PBE run on InAl5 in C2/m, (010) surface, 4.5 Å film finished: E_surf = 0.90 J/m2
PBE run on ordered Cd0.5Zn0.5S0.5Se0.5 in #160, (11-20) facet, 10.0 Å thick film (remark: doubtful: it includes the strain energy of another functional's geometry) finished: E_surf = 0.25 J/m2